First-principles data

Within r2SCAN, monoclinic NiAg₂Cu₃Ir in Cm is found to have a volumetric mass density of 11.63 g/cm3, an average nearest-neighbor distance ⟨dNN⟩ of 2.558 Å, an a of 8.400 Å, a lattice parameter b of 3.862 Å, a c-axis length of 5.853 Å and a cell angle beta (conventional cell) of 98.72 °.
Within PET-OMat-S (machine-learned potential), cubic VCrRuGa in F-43m is found to have an arithmetic mean of the Voigt and Reuss shear moduli of 83.23 GPa, an isotropic Young's modulus in the Voigt–Reuss–Hill (VRH) scheme of 215.1 GPa, an elastic modulus C11 of 246.7 GPa, an elastic modulus C12 of 135.2 GPa, an elastic modulus C44 of 108.9 GPa and a Voigt-Reuss-Hill Poisson ratio ν_VRH of 0.292.
tetragonal Ti₈Si in I4/mmm was studied in r2SCAN, where its formation energy per atom equals -0.18 eV/atom.
Within PET-OMAD-S (machine-learned potential), Ge substituting for In (site 1 of 4) in In2AlAs3 in P1 (1 in 12) is found to have a ΔE_sub of 0.49 eV.
Within PET-OMAD-S (machine-learned potential), orthorhombic Mg₅TiIr₆ in Immm is found to have a cell volume per atom of 14.5 A^3/atom.
Within PBEsol, a (010)-oriented monoclinic Ca₂ZnNAs surface in P2₁/m (7.6 Å thin film) is found to have an ionization potential of 3.80 eV.
Within LDA, a (0001)-oriented alpha-Ga₂O₃ surface in R-3c (9.0 Å thin film) is found to have an ionization potential of 7.24 eV.
Within r2SCAN, the (110) surface of Ca3LaGe2 in Pmc21 (4.2 Å film) is found to have an E_surf of 0.70 J/m^2.
Li substituting for Zn in Sc3ZnAl2 in P4/mmm (1 in 4) was studied in r2SCAN, where its a equals 3.309 Å, its c-axis length equals 10.47 Å, its doped-site bond distance d_avg, averaged over the 8 nearest neighbours equals 2.886 Å and its relative change in volume per atom equals 0.714 %.
Within LDA, a (001)-oriented tetragonal MnAlSi surface in P4/nmm (17.1 Å thin film) is found to have a vacuum work function of 4.77 eV.
Within r2SCAN, Ga substituting for Ge in Cu2ZnGeTe4 in I-4 (1 in 5) is found to have an a of 6.016 Å, a c-axis length of 11.98 Å, a doped-site bond distance d_avg, averaged over the 4 nearest neighbours of 2.638 Å and a relative change in volume per atom of -0.377 %.
Within r2SCAN, a Tl_In center in roquesite (CuInS₂) (with 25% thallium) is found to have a calculated electronic gap between occupied and empty levels of 0.000 eV.
Within r2SCAN, the (10-10) surface of Fe2PtNi in R-3m (6.0 Å film) (remark: doubtful: it includes the strain energy of another functional's geometry) is found to have an E_surf of 1.97 J/m^2.
Within PBEsol, an O_N center in trigonal TiTaN in P3m1 (1 out of 9) is found to have a density of states within about 0.4 eV of the Fermi energy of 0.349 states/eV per atom.
a (001)-oriented cubic Sr₂P surface in Fd-3m (9.3 Å thin film) was studied in optB88-vdW, where its calculated electronic band gap equals 0.00 eV.
The (100) surface of CoPtCu2 in I-4m2 (3.7 Å film) was studied in r2SCAN, where its density of states within about 0.2 eV of the Fermi energy equals 0.528 states/eV per atom, its spin polarisation of the electronic states near the Fermi level equals -42.52 % and its largest atomic spin magnetic moment equals 2.204 Bohr magnetons.